First-principles data

Within r2SCAN, interstitial Si in rhombohedral AlF3 (remark: this charge state isn't settled) is found to have a nearest-neighbour Si–F distance, charge state +4 of 1.67 angstrom, a nearest-neighbour Si–F distance, charge state +2 of 2.08 angstrom, a nearest-neighbour Si–F distance, charge state 0 of 1.59 angstrom, a nearest-neighbour Si–F distance, charge state -1 of 1.64 angstrom and a nearest-neighbour Si–F distance, charge state -2 of 1.67 angstrom.